- bare Ru(0001) surface versus a methylated amorphous SiO2 surface used to model SiOCH, with 2.8 Si-CH3 and 1.4 OH per nm², initial uptake of bis(cyclopentadienyl)cobalt with no inhibitor, precursor partial pressure 10 Pa: transition-state theory on optB88-vdW//r2SCAN+rVV10 (no better than guessing on published processes) (remark: r2SCAN+rVV10 missed its lab check on sticking probabilities; first steps on ideal surfaces, not a film's selectivity; one patch of a glass that a learned potential made; the slab may have a lower form; this approach missed its lab check on selectivity; uptake on Ru(0001) may be too high) log10 of the Ru(0001)/SiOCH uptake rate ratio at 150 °C 11.9, log10 of the Ru(0001)/SiOCH uptake rate ratio at 250 °C 9.6, log10 of the Ru(0001)/SiOCH uptake rate ratio at 350 °C 8.0